Simulation summary

Ag2Au (Immm), (100) face, 7.1 Å film
functional: hybrid DFT (HSE06)
remark: doubtful
electronic DOS in a window of about ±0.2 eV centered on the Fermi energy: 0.328 states/eV per atom

In2GaAlPAs3 (Fmm2)
functional: DFT-PBEsol
mean atomic volume: 24.6 A^3/atom

Zr2SbP (P63/mmc)
functional: DFT (r2SCAN)
electronic DOS in a window of about ±0.4 eV centered on the Fermi energy: 0.291 states/eV per atom

NpAl4 (Imma)
functional: DFT-PBEsol
remark: not the ground state
magnetic moment: 0.82 Bohr magnetons per atom

MgZn4O5 (Immm)
functional: r²SCAN+D3(BJ)
remark: doubtful
harmonic mean of the directional hole effective masses: 1.031 m₀

Au5SnY6 (Cmmm), neutral point defect Y_i, 36-atom cell, from the pure elements
functional: DFT (r2SCAN)
defect formation energy: 2.68 eV

HfO2S6TiZr2 (C2)
functional: SevenNet-l3i5 (machine-learned potential)
remark: doubtful: the cell and its end members may not have kept one structure
mixing enthalpy with respect to C222 HfZr2TiO8 and C222 HfZr2TiS8: 189.4 meV atom⁻¹

tungsten sulfoselenide (P-6m2), point defect P_S, 1 in 8
functional: r²SCAN+rVV10
energy of substitution: 1.71 eV

HfS6Se2Zr3 (P2/m), vanadium-for-Zr substitution (site 3 of 3), 1 in 6
functional: r²SCAN+D3(BJ)-ATM
energy of substitution: 2.89 eV

GaHfNi (P-62m), (10-10) face, 5.9 Å film
functional: SG4
remark: doubtful: it includes the strain energy of another functional's geometry
γ_surf: 2.55 J/m2

TiNb3Co4Si4 (Pm)
functional: DFT (r2SCAN)
E_form: -0.19 eV atom⁻¹

palladium selenite, neutral point defect V_Se in a sheet, 40-atom cell
functional: r²SCAN+rVV10
remark: doubtful
electron affinity: 5.04 eV

MoSe4Ti (C2/m), sheet, 1 layer
functional: MS1
WF: 5.73 eV

iron tetraphosphide, (110) film, about 9 Å thick
functional: DFT (LDA)
VBM depth below vacuum: 5.55 eV

GaN4Sc2Y (Pm), neutral point defect Y_Ga, 32-atom cell, from the pure elements
functional: LAK
remark: doubtful: it includes the strain energy of another functional's geometry
defect formation energy: -2.24 eV

Mg2Au (Pnma), neutral Mg vacancy (site 2 of 2), 24-atom cell, Mg-rich
functional: MACE-MPA-0 (machine-learned potential)
defect formation energy: 1.04 eV